First-principles data

crystal  symmetry  case  functional  remark  surface energy per unit area [J m⁻²]
(100) SnNbHf surface  I4/mmm, No. 139  6.0 Å slab  rMS-RPBEl  doubtful: it includes the strain energy of another functional's geometry  1.98
(100) Ir3Se2Te4 surface  C2/m, No. 12  9.7 Å slab  DFT (PBEsol)  -  0.91
(110) RhFe4Ti5 surface  P4/mmm, No. 123  8.3 Å slab  SevenNet-0 (machine-learned potential)  -  1.85
(100) BiAu4Pd4 surface  I4/mmm, No. 139  8.7 Å slab  DFT (r2SCAN)  -  1.28